First-principles data

compound & symmetry & case & theory & remark & change in relaxed cleavage energy per calcium atom (energy of segregation from the crystal to the cleaved surface, negative means embrittlement) [eV] & relative change in relaxed cleavage energy compared with the pristine crystal [%] \\
\hline
cobalt metal & P6₃/mmc & brittle cleavage along a (0001) sheet of Ca solutes occupying Co lattice sites, 4.78 Ca per nm² or 1 per 4 primitive cells of the plane, neutral cell, cut between atomic planes 1.98 Å apart & r2SCAN on rescaled PBEsol geometries & the same calculation in PBEsol missed its lab check & -4.14 & -71.6 \\